Computed values

At the r²SCAN level, VMnCoNi in Pmmm (remark: doubtful: it relaxed to a cell whose proportions differ from the given one's by over 8%) shows a formation energy per atom of -0.19 eV atom⁻¹.
At the mBEEF level, Co1 Rh6 Ta1 in P4/mmm (remark: doubtful: it includes the strain energy of another functional's geometry) shows a formation energy per atom of -0.30 eV atom⁻¹.
According to GGA-PBEsol, Cu2 Ga1 Mn1 in Fm$\bar{3}$m (relaxed from Fm-3m) has a formation energy per atom of -0.03 eV atom⁻¹.
According to r²SCAN, F6 Pb1 Rh1 in R$\bar{3}$ has a formation energy per atom of -2.06 eV atom⁻¹.
According to SevenNet-0 (machine-learned potential), Ca2 O7 Ru2 in Fd$\bar{3}$m has a formation energy per atom of -1.77 eV atom⁻¹.
According to r²SCAN, Pb3 S9 Sr1 Ta2 in P$\bar{3}$m1 has a formation energy per atom of -0.93 eV atom⁻¹.
According to r²SCAN, Ba1 Mn1 P2 V1 in C2 (remark: doubtful) has a formation energy per atom of -0.99 eV atom⁻¹.
At the GGA-PBEsol level, As1 B4 Bi1 Sb2 in Amm2 shows a formation energy per atom of 0.44 eV atom⁻¹.
According to GGA-PBEsol, Ge3 H3 Lu1 O6 in R3m has a formation energy per atom of -1.44 eV atom⁻¹.
At the rMS-RPBEl level, Fe4 Pt1 Zr5 in P4/mmm (magnetic ordering: ferromagnetic) (remark: doubtful) shows a formation energy per atom of -0.37 eV atom⁻¹.
According to HSE, Eu1 Li1 P1 in P6$_{3}$/mmc (remark: doubtful: it includes the strain energy of another functional's geometry) has a formation energy per atom of -1.08 eV atom⁻¹.
According to r²SCAN, Pb4SnS5 in R-3m has a formation energy per atom of -0.62 eV atom⁻¹.